Computed values

r2SCAN with spin–orbit coupling gives Li4O6SbTl (C2/m) a VB spin splitting of 0.00 meV, a valence-band spin-splitting coefficient α of 0.00 eV Å, a spin splitting of the conduction band of 0.00 meV and a conduction band spin splitting parameter αc of 0.00 eV Å. r2SCAN with spin–orbit coupling predicts that CeNa2O6Sr3 (C2/m) has a VB spin splitting of 0.00 meV, a valence-band spin-splitting coefficient α of 0.00 eV Å, a spin splitting of the conduction band of 0.00 meV and a conduction band spin splitting parameter αc of 0.00 eV Å. r2SCAN with spin–orbit coupling gives AgNa2Se6Y3 (C2/m) a VB spin splitting of 0.00 meV, a valence-band spin-splitting coefficient α of 0.00 eV Å, a spin splitting of the conduction band of 0.00 meV and a conduction band spin splitting parameter αc of 0.00 eV Å. r2SCAN with spin–orbit coupling gives K2SbCl5 (P21/c) a VB spin splitting of 0.00 meV, a valence-band spin-splitting coefficient α of 0.00 eV Å, a spin splitting of the conduction band of 0.00 meV and a conduction band spin splitting parameter αc of 0.00 eV Å. r2SCAN with spin–orbit coupling gives F8Pb2Pt (C2/m) a VB spin splitting of 0.00 meV, a valence-band spin-splitting coefficient α of 0.00 eV Å, a spin splitting of the conduction band of 0.00 meV and a conduction band spin splitting parameter αc of 0.00 eV Å. r2SCAN with spin–orbit coupling gives MgC2O4·2H2O (Fddd) a VB spin splitting of 0.00 meV, a valence-band spin-splitting coefficient α of 0.00 eV Å, a spin splitting of the conduction band of 0.00 meV and a conduction band spin splitting parameter αc of 0.00 eV Å. r2SCAN with spin–orbit coupling gives C5H4N2O5Sr (P2_1/c) a VB spin splitting of 0.00 meV, a valence-band spin-splitting coefficient α of 0.00 eV Å, a spin splitting of the conduction band of 0.00 meV and a conduction band spin splitting parameter αc of 0.00 eV Å. r2SCAN with spin–orbit coupling gives B2Mg5O10Ti (Pmc2_1) a VB spin splitting of 0.00 meV and a spin splitting of the conduction band of 1 meV. r2SCAN with spin–orbit coupling gives C7H4Ag2O6S (P-1) a VB spin splitting of 0.00 meV, a valence-band spin-splitting coefficient α of 0.00 eV Å, a spin splitting of the conduction band of 0.00 meV and a conduction band spin splitting parameter αc of 0.00 eV Å. r2SCAN with spin–orbit coupling predicts that C14H12Cl2N2O2Os (C2/c) has a VB spin splitting of 0.00 meV, a valence-band spin-splitting coefficient α of 0.00 eV Å, a spin splitting of the conduction band of 0.00 meV and a conduction band spin splitting parameter αc of 0.00 eV Å. r2SCAN with spin–orbit coupling predicts that Br4K2Sn (P2_12_12) has a VB spin splitting of 0.00 meV and a spin splitting of the conduction band of 0.00 meV. r2SCAN with spin–orbit coupling predicts that BaBr6LaLi (P-31c) has a VB spin splitting of 0.00 meV, a valence-band spin-splitting coefficient α of 0.00 eV Å, a spin splitting of the conduction band of 0.00 meV and a conduction band spin splitting parameter αc of 0.00 eV Å.